{"formula": "H-covered 4H-SiC(11-20)", "case": "neutral O atom on C's site, 1.07 nm² cell", "xc": "HSE06-D3(BJ)//r2SCAN+rVV10", "remark": "its k-points omit Γ, so the gap may be too wide; the dopant has lost some of that site's bonds", "calculated gap of the thin slab with its surface states (with O in the third atomic layer) [eV]": 2.97, "highest occupied level of the slab (with O in the third atomic layer, relative to vacuum) [eV]": -4.68, "lowest unoccupied level of the slab (with O in the third atomic layer, relative to vacuum) [eV]": -1.71}
{"formula": "amorphous oxide with a metal composition of In:Ga:Zn = 5:1:3", "case": "In atom (bonded to 6 O; 3.92 Å from the defect) at an O vacancy (charge +2; the missing O was bonded to 2 In and 2 Zn; nearest metals In at 2.3 Å, In at 2.5 Å, Zn at 2.5 Å, Zn at 2.7 Å and Zn at 2.8 Å)", "xc": "LAK on r2SCAN geometries", "remark": "such values missed their lab check, which had only other elements; a learned potential made the glass; includes a lasting rearrangement of the glass", "¹¹⁵In NMR quadrupolar coupling parameter C_Q [MHz]": -250}
{"formula": "hexagonal germanium oxide", "case": "F–F complex (F_O–F_O), in the q = 0 charge state", "xc": "DFT-r2SCAN", "Bader charge of one Ge atom 0.4 Å from the defect center [e]": 1.94, "Bader charge of one O atom 1.9 Å from the defect center [e]": -1.23, "Bader charge of one O atom 2.1 Å from the defect center [e]": -1.24, "Bader charge of one Ge atom 2.1 Å from the defect center [e]": 1.94, "Bader charge of one O atom 3.3 Å from the defect center [e]": -1.25, "Bader charge of one O atom 3.4 Å from the defect center [e]": -1.25}
{"formula": "amorphous oxide with a metal composition of In:Ga:Zn = 2:1:3", "case": "O atom (bonded to 2 In, 1 Ga and 1 Zn at 1.85 to 2.52 Å), defect-free, melt-quenched sample 3", "xc": "HSE06 on r2SCAN geometries", "remark": "such values missed their lab check; a learned potential made the glass", "¹⁷O NMR quadrupolar coupling parameter C_Q [MHz]": -3.84}
{"formula": "Ni-site V in amorphous Ni50Zr50", "case": "sample mean, one value per site", "xc": "DFT-r2SCAN", "remark": "not checked against measurements; a learned potential made the glass; only 1 site gave a value; sites were chosen for an easy hop of the host's atom", "attractive interaction energy with a neighbouring Ni vacancy (negative if repulsive) [eV]": -0.04, "E_m (hop into adjacent Ni vacancy) [eV]": 0.49}
{"formula": "amorphous H12Si108 (a-Si:H, 10 at.% H)", "case": "reaction Si-H + HBr → Si-Br + H2 of one molecule with one Si-H bond, one bond, 1.49 Å, low-TS site, attacked Si: H 1.49 Å, Si 2.32 Å, Si 2.32 Å, Si 2.35 Å, leaving H: 1 Si", "xc": "r2SCAN+rVV10", "remark": "a learned potential made the glass; other bonds change too; some cells of the glass have a lower form; the highest of 3 saddles; a higher saddle may lie on the way", "transition-state ΔZPE with respect to the free molecule and the bare glass [eV]": -0.01}
{"formula": "bare W(110) slab", "case": "O atom (bonded to C, and to 2 W of the surface; one of 2 alike) of intact adsorbed W(CO)6, at a coverage of 0.88/nm²", "xc": "r2SCAN on r2SCAN+rVV10 geometries", "remark": "partly dissociated, with a bond stretched by over 18%; at best metastable, as a reacted form is lower", "atoms-in-molecules (AIM) charge on O in the ground state [e]": -1.13, "net Bader charge of the core-ionized oxygen atom, core-hole charge included [e]": -0.75, "adsorbate Bader electron gain in the core-hole state (overstates charge transfer)": 0.81}
{"formula": "amorphous In-Ga-Zn oxide (In:Ga:Zn = 3:1:1)", "case": "O atom (bonded to 1 In and 2 Ga; 2.46 Å from the defect) at interstitial H (charge -1; as H on metal; nearest metals In at 1.7 Å, Ga at 2.4 Å, Ga at 2.9 Å, In at 2.9 Å and In at 3.2 Å)", "xc": "HSE06 on r2SCAN geometries", "remark": "such values missed their lab check; a learned potential made the glass; usually not the lowest form at this charge", "¹⁷O NMR quadrupolar coupling parameter C_Q [MHz]": 5.79}
{"formula": "clean (110) face of GaP", "case": "neutral O atom on P's site, 1.25 nm² slab cell", "xc": "r2SCAN+rVV10", "remark": "includes a rearrangement of the surface", "average bond distance ⟨r⟩ to the surrounding host atoms for O in the third atomic plane [Å]": 1.98, "⟨d(O–host)⟩, layer 4 [Å]": 2.00}
{"formula": "monoclinic ZrO2", "sg": "P21/c", "case": "F on O's site next to Sr on Zr's site, charge 0, spin 1/2, on the O site with 3 Zr at a mean 2.09 Å, about C1 symmetry, nucleus: F with 2 Zr at 2.09 to 2.23 Å and 1 Sr at 2.30 Å, part of the defect, 3.1 Å from the atom with the most spin", "xc": "PBEsol on HSE06 geometries", "remark": "this charge is never the stable one; in a test radical the isotropic part was over 25% off the all-electron value", "Fermi contact hyperfine constant for ¹⁹F [MHz]": -0.78, "¹⁹F dipolar hyperfine coupling T (A∥ = A_iso + 2T) [MHz]": 1.71}
{"formula": "precursor complex in the gas-phase ligand metathesis of HfH(CH3O)3 with BH3 giving HfH2(CH3O)2 and BH2OCH3", "case": "S = 0", "xc": "ωB97X-D3(BJ)", "entropy difference ΔS vs. free reactants (298 K, 1 bar) [J/(mol K)]": -153.9, "r_Hf–B (extra reactant–reactant bond) [Å]": 2.34, "bond order (Mayer) of the additional Hf···B bonding interaction between the reactants": 0.50, "r_Hf–H (extra reactant–reactant bond) [Å]": 2.19, "bond order (Mayer) of the additional Hf···H bonding interaction between the reactants": 0.23, "r_H–B (extra reactant–reactant bond) [Å]": 1.25}
{"formula": "cyclo[C(CH2CH3)(SiCl)CHCHCHCH]* decomposition to adsorbed ethylcyclopentadienyl and SiCl* over Co/Si-terminated CoSi2(110)", "xc": "optB88-vdW//rev-vdW-DF2", "remark": "not checked against measurements", "reaction energy with each species adsorbed separately [eV]": -0.08}
{"formula": "a bilayer of GaSe-type Ga2SSe (S-Ga-Ga-Se from the bottom) on HfS2 in AbC AbbA stacking", "case": "sites lettered from the bottom, anions in capitals, strained to a common lattice", "xc": "HSE06 on r2SCAN+rVV10 geometries", "remark": "not checked against measurements", "calculated energy band gap [eV]": 1.65}
{"formula": "baddeleyite-type hafnium dioxide", "case": "In–Cu complex (In_Hf–Cu_i), charge +2, atom: O with 1 Cu at 1.82 Å, 2 Hf at 2.15 to 2.22 Å and 1 In at 2.27 Å, 1.8 Å from the defect", "xc": "DFT-r2SCAN", "QTAIM atomic charge of O in the ground state [e]": -1.14, "Bader charge difference Δq of O (defective minus pristine crystal) [e]": 0.16}
{"formula": "aluminium nitride", "case": "Si–Y complex (Si_Al–Y_Al), in the q = -1 charge state", "xc": "DFT-r2SCAN", "Bader charge of one N atom 4.3 Å from the defect center [e]": -2.39}
{"formula": "2H-WSe2", "sg": "P63/mmc", "case": "N on Se's site next to Re on W's site, 2H polytype, at the measured lattice, charge 0, Cs symmetry, local vibrational mode: the highest of 4", "xc": "DFT-PBEsol", "harmonic frequency [cm^-1]": 567}
{"formula": "Ga-site vacancy with H added, near the interface of Al2O3 on GaN(0001)", "case": "at a depth of 0.8 Å in GaN, measured from interface 1 between its Ga face (0001) and Al2O3", "xc": "DFT-HSE06", "remark": "one site in one model; includes a wider rearrangement of the stack; this method missed its lab check", "defect transition level (+4/+3) above E_V of GaN [eV]": 0.80, "defect transition level (+3/+2) above E_V of GaN [eV]": 1.27, "defect transition level (+2/-1) above E_V of GaN [eV]": 1.42}
{"formula": "ScAl7N8", "sg": "Cm", "case": "Mn on Sc's site, an ordered alloy", "xc": "DD-RSH-CAM", "remark": "the carriers may be the host's own; a charge may not be stable; this method missed its lab check", "maximum stable charge state, q_max [e]": 3}
{"formula": "gaseous W(CH3C(O)O)Cl4", "xc": "ωB97M-V//ωB97X-D3(BJ)", "ground-state spin degeneracy 2S+1": 2}
{"formula": "gas-phase reaction SnCp2 → SnCp + Cp", "xc": "PBE0-D3(BJ)", "remark": "not checked against measurements", "entropy of reaction, ΔS_rxn (T = 298 K, P = 1 bar) [J/(mol K)]": 186}
{"formula": "hafnium zirconate", "sg": "Pc", "case": "Al–La complex (Al_Hf–La_Zr), polar orthorhombic phase, Hf and Zr in alternate (001) planes, charge -1, spin 1/2, about C1 symmetry, nucleus: La with 8 O at 2.32 to 2.75 Å, part of the defect, 2.5 Å from the atom with the most spin", "xc": "PBEsol on HSE06 geometries", "remark": "this charge is never the stable one", "site spin magnetisation (Voronoi-cell integration) [electrons]": 0.015}
{"formula": "F/a-Al2O3 at 7.2 F atoms nm⁻²", "case": "C atom (bonded to 2 C and F; one of 2 alike) of intact adsorbed hexafluorobutadiene, at a coverage of 0.90/nm²", "xc": "PBEsol ΔSCF on r2SCAN+rVV10 geometries", "remark": "not checked against measurements; one small patch, and a learned potential made the glass; the surface is metastable, as it has a lower form", "core-level C 1s binding-energy shift relative to C bonded to 2 C and F in gaseous C4F6 [eV]": 0.14}
{"formula": "surface reaction CH3OH* → CH3* + OH* on the (111) facet of Ir precovered with 3.1 acac nm⁻²", "case": "1.61 nm² cell, acac: acetylacetonate", "xc": "RPBE//rev-vdW-DF2", "remark": "the layer has a lower arrangement that the search missed; the search may have missed a lower arrangement of the layer; only an estimate, as no saddle converged; it binds differently on the clean surface; the clean surface's cell may differ in width", "E_TS(covered) − E_TS(clean), both relative to the gas phase [eV]": 0.41}
{"formula": "Pd2Al3", "sg": "P-3m1", "case": "isolated 0.8 nm thick (10-10) slab, 7 atomic layers, symmetric Al termination", "xc": "PBEsol on rescaled r2SCAN geometries", "DOS at E_F [states/(eV atom)]": 0.244}